Calculated properties

rhombohedral ordered CdSe₀.₆Te₀.₄ (R3m, #160), ε_[0001] = -0.75%, uniaxial | MACE-MPA-0 (machine-learned potential) | lowest ω_opt(Γ) (< 0 if imaginary) 21.57 1/cm
W2Ru2CN (Imm2) | PBEsol | DOS near EF (about ±0.2 eV) 0.622 states/eV per atom | intraband plasma frequency ωp (isotropic average) 3.534 eV | directionally averaged resistivity–mean free path product 13.92 10⁻¹⁶ Ω m²
rhombohedral TiGaN₂ (R3m, #160) | PET-OMat-S (machine-learned potential) | stiffness matrix element C44 58.77 GPa | Poisson's ratio νH in the Hill approximation 0.310 | speed of sound (longitudinal, polycrystalline) 7.499 km s⁻¹ | transverse elastic wave velocity in the polycrystal 3.938 km s⁻¹ | Debye temperature ΘD from the average sound velocity 571.5 K
rhombohedral HfZrSnSe₆ (R3, #146) | rVV10 | calculated electronic band gap 0.00 eV